Calculated properties

tetragonal LaC2 (space group No. 139), +1% uniaxial strain parallel to [110] by DFT-PBEsol -> lattice constant a 3.906 Å, cell length c 6.526 Å, D_calc 5.436 g cm⁻³, average nearest-neighbor distance ⟨d_NN⟩ 1.735 Å, d_min(La–first shell) 2.616 Å, longest La–neighbour distance in the first coordination sphere 2.854 Å [measured: unstrained LaC2 (CaC2 type, I4/mmm): a = 3.934, c = 6.572 Å (297 K, neutron diffraction); unstrained LaC2 (α, tetragonal, I4/mmm): density 5.35 g/cm³ (X-ray)]
Au, external pressure of 2 GPa by DFT-PBEsol -> lattice constant a 4.067 Å, D_calc 19.45 g cm⁻³, average nearest-neighbor distance ⟨d_NN⟩ 2.876 Å, d_min(Au–first shell) 2.876 Å, longest Au–neighbour distance in the first coordination sphere 2.876 Å, relative volume change -1.108 % [measured: Au (ccp, Fm-3m) at ambient pressure: density 19.32 g/cm³ (293 K); Au (fcc, Fm-3m) at ambient pressure: a = 4.078 Å (298 K)]